First-principles data

crystal	symmetry	case	theory	remark	result
orthorhombic La2InGe3Al4	Amm2, #38	-	HSE06	-	average volume per atom 21.5 Å3/atom
tetragonal In2BP3	I-4m2, #119	uniaxial strain ε = +3% along [001]	HSE06	-	calculated electronic band gap 1.07 eV
orthorhombic Zr4Sn3HfO2	Fmmm, #69	-	r2SCAN	without LO-TO splitting	ω_max(Γ) 528 cm⁻¹
rhombohedral InZnPdBa	R3m, #160	-	r2SCAN	-	theoretical density 6.546 g/cm3; mean nearest-neighbour distance 2.886 Å; a-axis length 4.533 Å; lattice parameter c 18.13 Å; average nearest-neighbor distance at the 6-coordinate Pd site 2.724 Å
rhombohedral InScS2	R-3m, #166	-	r2SCAN	-	hole eff. mass (directional harmonic avg.) 0.292 m_0
tetragonal AuWHf2	P4/mmm, #123	-	HSE06	-	bulk modulus B 159 GPa
Hf3Au	Pm-3n	-	LDA	-	near-Fermi-level density of states (DOS, window half-width ≈ 0.2 eV) 0.989 states/eV per atom
monoclinic Ga5In2Sb4As3	Cm, #8	-	r2SCAN	-	theoretical density 5.508 g/cm3; mean nearest-neighbour distance 2.560 Å; a-axis length 18.66 Å; b 4.285 Å; lattice parameter c 10.50 Å; lattice angle β of the conventional cell 112.1 deg
cubic Ag3SbO4	P-43n, #218	-	HSE06	without LO-TO splitting	ω_max(Γ) 711 cm⁻¹
rhombohedral AlInAsSb	R3m, #160	-	r2SCAN	-	frequency of the lowest Γ-point optical mode (negative values denote imaginary frequencies) 35.06 cm⁻¹
In6As5N	P31m	-	PBEsol+D3(BJ)	doubtful: it includes the strain energy of another functional's geometry	E_form -0.12 eV atom⁻¹
tetragonal SnBe2GeP4	I-4, #82	-1.5% (001) biaxial strain, out-of-plane dimension fixed	PBEsol	-	ΔE vs. the undeformed cell 5.200 meV atom⁻¹; ⟨σ∥⟩ (tension positive) -3.119 GPa
In4BSb5	Imm2	-	PET-OMAD-S (machine-learned potential)	-	E_form 0.11 eV atom⁻¹
hexagonal SnInLi6	P-6m2, #187	at the lattice parameters of Mg6InSn	r2SCAN+D3(BJ)	-	near-Fermi-level density of states (DOS, window half-width ≈ 0.2 eV) 0.425 states/eV per atom
tetragonal ThNBr	P4/nmm, #129	-0.5% (001) biaxial strain	r2SCAN	-	strain along the (001) plane normal 1.689 %
tetragonal AgLiB2Te4	I-4, #82	-	PBEsol	-	bulk modulus B 55 GPa
rhombohedral Zn2Be3SeTe4	R3m, #160	-	PBEsol	-	average volume per atom 23.2 Å3/atom
beta-Ga2Se3	Cc	-	r2SCAN	without LO-TO splitting	ω_max(Γ) 284 cm⁻¹
tetragonal Ni2CuSc3	P4/mmm, #123	-	vdW-DF3-opt2	-	average volume per atom 15.8 Å3/atom
B20 AlPd	-	-	PBEsol	-	ρ(300 K) 13.7 μΩ-cm
SnSTe	C2/m	-0.8% biaxial strain in the (100) plane	LDA	-	average volume per atom 26.8 Å3/atom
triclinic Mg4SbAs7	P1, #1	-	r2SCAN	-	total (electronic + ionic) dielectric constant 9.8
tetragonal Zn4HfSc	P4/mmm, #123	-	PET-MAD-S 1.6 (machine-learned potential)	-	E_form -0.26 eV atom⁻¹
monoclinic VCsSe2	C2/c, #15	-	LDA	doubtful: it includes the strain energy of another functional's geometry	E_form -0.95 eV atom⁻¹